Computed values

| Compound | Space group | Functional | Remark | Formation energy from the elements [eV atom⁻¹] | experiment |
|---|---|---|---|---|---|
| Nb2CSb MAX phase | P6_3/mmc | HSE06 hybrid DFT | - | -0.55 | - |
| ordered Cs0.5Rb0.5HI2 | I422 | PET-MAD-S 1.6 (machine-learned potential) | - | -1.01 | - |
| TaOI2 | C2/m | r2SCAN+D3(BJ) | - | -1.64 | - |
| ordered TiCuIn0.5Ga0.5 | P-6m2 | OFR2 | doubtful: it includes the strain energy of another functional's geometry | -0.21 | - |
| Zr2SnS5Se | P3m1 | rVV10 | - | -1.24 | - |
| InGa4P3As2 | I-4m2 | r2SCAN+SOC | - | -0.45 | - |
| NiCuTe | P4/nmm | r2SCAN+rVV10 | - | -0.07 | - |
| L12 trinickel silicide | - | DFT (PBEsol) | - | -0.53 | formation enthalpy = -149 kJ/mol (298 K) |